Simulation summary

When a neutral Pd-on-Pt antisite in PtPd4Cu3 (Pmma) (32-atom cell) is calculated with DFT-LDA, the D(E) averaged from about 0.4 eV below to about 0.4 eV above E_F is 0.940 states/eV per atom. We ran r2SCAN+SOC on the scandium rhodium arsenide Sc6RhAs2 (P-62m) (remark: doubtful: it includes the strain energy of another functional's geometry) and found that its formation energy from the elements is -0.97 eV/atom. We ran HSE06 hybrid DFT on intermetallic MoWRu4Ni4 (Amm2) and found that its theoretical VBM–CBM gap is 0.00 eV. We ran MACE-MPA-0 (machine-learned potential) on Ba2ScO4 (I4/mmm) and found that its formation energy from the elements is -2.87 eV/atom. When a (10-10) slab of intermetallic MgY4Zn2Al (R-3m) (7.3 Å film) is calculated with r2SCAN meta-GGA, the mean nearest-neighbor separation is 3.011 Å, the slab thickness between the outermost nuclei is 6.537 Å and the closest atom–atom distance is 2.884 Å. When CdZn4Se4Te (R3m) is calculated with GGA-PBEsol, the Hill shear modulus is 22.85 GPa, the Young's modulus (Voigt–Reuss–Hill average) is 60.50 GPa, the elastic constant C11 is 90.98 GPa, the elastic constant C12 is 40.42 GPa, the elastic constant C13 is 36.35 GPa and the elastic constant C33 is 108.3 GPa. When a (010) slab of uranium ruthenium boride URuB4 (Cmmm) (4.7 Å film) is calculated with HSE06 hybrid DFT, the theoretical VBM–CBM gap is 0.00 eV. We ran r2SCAN meta-GGA on neutral antisite cadmium on the tellurium sublattice (site 1 of 3) in CdHg6SeTe6 (Imm2) (28-atom cell) and found that its average outward movement of the atoms coordinating the defect site is -0.011 Å and its maximum host-atom displacement Δr_max is 0.445 Å. We ran r2SCAN meta-GGA on the lanthanum tungsten oxide LaWO4 (C2/c) and found that its volume per atom is 13.6 A^3/atom. We ran r2SCAN meta-GGA on neutral antisite molybdenum on the platinum sublattice in intermetallic Mo3Co2PtAl2 (Pm) (32-atom cell) and found that its degree of spin polarisation around E_F is -15.25 % and its maximum atom-resolved spin moment is 1.970 Bohr magnetons. When a (001) slab of intermetallic V11Ir (Immm) (12.5 Å film) is calculated with vdW-DF-C09, the work function φ is 4.44 eV. When Na2LaYTe2S2 (P2/m) is calculated with GGA-PBEsol, the Debye temperature from elastic constants is 239.8 K. We ran DFT-LDA on a (11-20) slab of potassium sodium mercury bromide KNaHg2Br6 (R-3) (10.7 Å film) and found that its electron affinity (EA) is 4.07 eV. We ran HSE06 hybrid DFT on intermetallic Yb3Pd4 (R-3) and found that its D(E) averaged from about 0.4 eV below to about 0.4 eV above E_F is 0.596 states/eV per atom. We ran PET-OMAD-S (machine-learned potential) on MgHgTeSe (Pm) and found that its polycrystalline transverse sound velocity is 1.410 km s⁻¹ and its Debye temperature from elastic constants is 151.3 K. We ran rVV10 on the sodium silver thallium selenide NaAg2TlSe2 (P-3m1) and found that its theoretical energy gap between occupied and unoccupied states is 0.000 eV. When tin replacing silicon (site 2 of 2) in calcium silver silicide Ca2AgSi3 (Fmmm) (1 in 12) is calculated with optB86b-vdW (remark: doubtful: it includes the strain energy of another functional's geometry), the substitutional energy is 0.47 eV. We ran r2SCAN meta-GGA on tantalum replacing zirconium (8-fold site) in Mn5Si3-type Zr5Si3 (P6_3/mcm) (1 in 20) and found that its D(E) averaged from about 0.4 eV below to about 0.4 eV above E_F is 0.481 states/eV per atom. When intermetallic TaTi5WCo5 (Imm2) is calculated with GGA-PBEsol, the volume per atom is 13.3 A^3/atom. We ran r2SCAN meta-GGA on a (11-20) slab of intermetallic Cu3Sn (P6_3/mmc) (5.5 Å film) and found that its D(E) averaged from about 0.2 eV below to about 0.2 eV above E_F is 0.338 states/eV per atom. When a neutral Ru interstitial in LaTa2Ru3 (P4/mmm) (24-atom cell) is calculated with r2SCAN meta-GGA, the D(E) averaged from about 0.4 eV below to about 0.4 eV above E_F is 0.587 states/eV per atom. We ran r2SCAN meta-GGA on intermetallic Rh2Co5RuNi4 (Cm) and found that its net magnetization is 1.29 μB/atom. When the indium aluminum carbide InAl2C (P6_3/mmc) is calculated with HSE06 hybrid DFT, the D(E) averaged from about 0.4 eV below to about 0.4 eV above E_F is 0.141 states/eV per atom. When Ag substituting for Ni in VNi (P4/nmm) (1 in 16) is calculated with AM05 (remark: doubtful: it includes the strain energy of another functional's geometry), the substitutional energy is 1.58 eV. When LuOF (lutetium oxide fluoride) (R-3m) is calculated with r2SCAN+rVV10, the volume per atom is 12.2 A^3/atom. We ran PET-OMat-S (machine-learned potential) on a neutral Ta vacancy in TaSe2H (R3m) (28-atom cell, from the pure elements) (remark: doubtful: it includes the strain energy of another functional's geometry) and found that its formation energy is 6.67 eV. We ran PET-OMAD-S (machine-learned potential) on the palladium platinum boride Pd5PtB4 (C2) and found that its volume per atom is 11.7 A^3/atom. When a (100) slab of CaInO2Cl (C2/m) (10.8 Å film) is calculated with GGA-PBEsol, the electron affinity (EA) is 4.42 eV. When a neutral vacant oxygen site (site 2 of 3) in CuB2SnO6 (P-1) (30-atom cell, from the pure elements) is calculated with r2SCAN meta-GGA, the formation energy is 5.71 eV. When a (110) slab of rubidium rhodium cobalt sulfide Rb2RhCo2S4 (Fmmm) (4.9 Å film) is calculated with HISS, the valence band maximum below the vacuum level is 3.81 eV. When intermetallic Au3Cu5 (Cmmm) is calculated with r2SCAN meta-GGA, the D(E) averaged from about 0.4 eV below to about 0.4 eV above E_F is 0.260 states/eV per atom. When a sheet of Sb6SeTe8 is calculated with HSE06 hybrid DFT, the electron affinity (EA) is 4.32 eV.